Calculations on a neutral As vacancy in Y$_{6}$SiAs$_{2}$Se$_{3}$ (C2/m, No. 12) (36-atom supercell, referenced to the pure elements) with HSE06 (remark: doubtful: it includes the strain energy of another functional's geometry) yield a formation energy of 4.23 eV. With PBEsol, we obtain for a neutral As vacancy (site 1 of 2) in CdAs2 (Pna21) (24-atom cell, Cd-rich) a formation energy of 1.64 eV. With PET-MAD-S 1.6 (machine-learned potential), we obtain for a neutral native Y interstitial in Y$_{2}$Au$_{2}$In (P4/mbm, No. 127) (30-atom supercell, referenced to the pure elements) a formation energy of 1.11 eV. With r2SCAN, we obtain for a neutral native As interstitial in La$_{4}$AsTe$_{7}$ (P-4m2, No. 115) (24-atom supercell, referenced to the pure elements) (remark: doubtful: the cell's symmetry or starting geometry may have kept it from a lower structure) a formation energy of 3.33 eV.